Computed values

Crystal  Space group  Case  Theory  Theoretical VBM–CBM gap [eV]
sodium azide  R-3m  (10-10) face, 5.3 Å thick film  HSE12s  2.98
ZnCd4STe4  Imm2  -  HSE06  1.55